DFT results

Si₂N₂O, (110) slab, ~9 Å thick, outermost N replaced by Sb by DFT-PBE -> E_vac − E_CBM 4.26 eV
rhombohedral ZnMgSe₂(11-20) (R3m), t_film = 16.6 Å by DFT-PBE -> E_vac − E_CBM 3.98 eV
monoclinic BiSbBr₆ (C2), atomically thin sheet, layer count 2 by PBE+D3(BJ) -> E_vac − E_CBM 4.24 eV
monoclinic BiSb₃S₂Te₄(010) (Cm), t_film = 8.3 Å by DFT-PBE -> E_vac − E_CBM 3.94 eV
Si(110), slab thickness 9.7 Å, H-passivated by DFT-HSE06 -> E_vac − E_CBM 3.39 eV
orthorhombic GaIn₂As₃(100) (Imm2), t_film = 8.4 Å by DFT-PBEsol -> E_vac − E_CBM 3.98 eV
cristobalite-like GeSe2 (I-42d), (110) surface, 6.1 Å film by HSE06@PBE -> E_vac − E_CBM 4.08 eV
GaAs(110), t_film = 8.0 Å by PBE+D3(BJ) -> E_vac − E_CBM 3.92 eV; vs observed: electron affinity 4.07 eV (single crystal, (110) face, photoelectric threshold minus gap)